Calculated properties

At the PBEsol on HSE06 geometries level, N on O's site next to S on O's site in β-Ga2O3 (C2/m) (charge 0, spin 1/2, on the O site with 3 Ga at a mean 1.91 Å and the O site with 3 Ga at a mean 1.87 Å, about C1 symmetry, nucleus: Ga with 1 N at 1.94 Å and 5 O at 1.95 to 2.14 Å, 1.94 Å from the atom with the most spin) (remark: this charge is never the stable one; the isotropic part lacks core polarization) shows a ⁶⁹Ga isotropic hyperfine coupling of -102 MHz and a b(⁶⁹Ga) (axial hf term, A∥ = a + 2b) of 1.46 MHz. According to DD-PBE0 on HSE06 geometries, a Ca–Mn defect pair (Ca_{Ga}–Mn_{Ga}) in alpha-gallium nitride (charge +1, spin 1, about Cs symmetry, nucleus: Ga with 4 N at 1.92 to 2.02 Å, 3.17 Å from the atom with the most spin, mean of 2 alike) (remark: the isotropic part lacks core polarization) has a ⁶⁹Ga isotropic hyperfine coupling of 25.0 MHz and a b(⁶⁹Ga) (axial hf term, A∥ = a + 2b) of 2.05 MHz.